DFT-r2SCAN predicts that a neutral Al antisite on the Ga site (4-fold site) in AlGa2N2As [P3m1, No. 156] (24-atom cell) has a density of states within about 0.4 eV of the Fermi energy of 0.152 states/eV per atom.
WC predicts that Nb2ZrCN2 [C2/m, No. 12] has a density of states within about 0.4 eV of the Fermi energy of 0.372 states/eV per atom.
DFT-PBE predicts that Sn replacing Ge (4-fold site) in HfBaGe2Cl [Cc, No. 9] (25% Sn) has a density of states within about 0.4 eV of the Fermi energy of 0.405 states/eV per atom.
DFT-PBE predicts that a neutral Na vacancy in NaLiAu2Ge2 [Imm2] (24-atom cell) has a density of states within about 0.4 eV of the Fermi energy of 0.318 states/eV per atom.
DFT-PBE predicts that the neutral Pd vacancy in L10 PtPd [P4/mmm, No. 123] (32-atom cell) has a density of states within about 0.4 eV of the Fermi energy of 1.479 states/eV per atom.
r2SCAN+D4 predicts that the neutral H interstitial in B2 TlCa (32-atom cell) has a density of states within about 0.4 eV of the Fermi energy of 0.437 states/eV per atom.
DFT-PBEsol predicts that Co2ScSi2 [I4/mmm, No. 139] has a density of states within about 0.4 eV of the Fermi energy of 0.548 states/eV per atom.
DFT (LDA) predicts that a neutral Ti antisite on the Hf site in TiHf2Se6 [P-3m1, No. 164] (36-atom cell) (remark: doubtful) has a density of states within about 0.4 eV of the Fermi energy of 0.239 states/eV per atom.
revPBE gives AuGa8Sb [C2] a density of states within about 0.4 eV of the Fermi energy of 0.398 states/eV per atom.
DFT-PBEsol predicts that the neutral N interstitial in SnCu3 [P63/mmc, No. 194] (24-atom cell) has a density of states within about 0.4 eV of the Fermi energy of 0.314 states/eV per atom.
DFT-r2SCAN gives Pb substituting for Bi in ZnBi [Pbca] (6.25% Pb) (remark: doubtful) a density of states within about 0.4 eV of the Fermi energy of 0.138 states/eV per atom.
DFT-PBEsol predicts that rock-salt zirconium(III) nitride has a density of states within about 0.4 eV of the Fermi energy of 0.321 states/eV per atom.
PBE+D3(BJ) gives As substituting for Te (next to 1 Bi and 2 Sb) in BiSbTe3 [Cm] (8.33% As) a density of states within about 0.4 eV of the Fermi energy of 0.245 states/eV per atom.
DFT-r2SCAN gives VTiO4 [Pmc21, No. 26] a density of states within about 0.4 eV of the Fermi energy of 0.126 states/eV per atom, a spin polarisation of the electronic states near the Fermi level of 98.19 % and a highest spin moment of any atom of 1.056 μ_B.
optB88-vdW gives the neutral S vacancy (next to 1 Ta and 2 W) in a sheet of MoWTaS6 (27-atom cell) a density of states within about 0.4 eV of the Fermi energy of 0.433 states/eV per atom.
GFN1-xTB (tight binding) predicts that WNbSSe3 [Pmm2, No. 25] has a density of states within about 0.4 eV of the Fermi energy of 0.552 states/eV per atom.
rSCAN predicts that Ru3RhAl4 [Im-3m] has a density of states within about 0.4 eV of the Fermi energy of 0.605 states/eV per atom.
DFT-PBE predicts that O substituting for N (site 3 of 3) in HfZr3N4 [Pmmm] (1 in 16) has a density of states within about 0.4 eV of the Fermi energy of 0.322 states/eV per atom.
DFT-PBE gives a neutral Hf antisite on the Ti site in ordered Hf0.5Ti0.5C [R-3m, No. 166] (28-atom cell) a density of states within about 0.4 eV of the Fermi energy of 0.158 states/eV per atom.
DFT-PBEsol predicts that a neutral Mn vacancy in Mn3Ge [P63/mmc] (24-atom cell) has a density of states within about 0.4 eV of the Fermi energy of 1.246 states/eV per atom, a spin polarisation of the electronic states near the Fermi level of 32.82 %, a total spin moment ms of the cell of 25.46 μ_B and a highest spin moment of any atom of 1.824 μ_B.
r2SCAN+SOC predicts that Zn replacing Si in vanadium disilicide [P3112, No. 151] (1 in 18) has a density of states within about 0.4 eV of the Fermi energy of 0.420 states/eV per atom.
DFT-r2SCAN gives V2NbB3 [I4/mmm, No. 139] a density of states within about 0.4 eV of the Fermi energy of 0.233 states/eV per atom.
DFT-PBE gives a neutral Co antisite on the vanadium site in Co2MoVSi2 [P-4m2, No. 115] (24-atom cell) (remark: doubtful) a density of states within about 0.4 eV of the Fermi energy of 0.475 states/eV per atom and a spin polarisation of the electronic states near the Fermi level of -29.33 %.
r2SCAN+rVV10 gives a neutral Pt vacancy (next to 1 Ge, 2 Pd, 2 Pt and 5 Si) in Pt3PdGeSi3 [Pm] (32-atom cell) a density of states within about 0.4 eV of the Fermi energy of 0.253 states/eV per atom.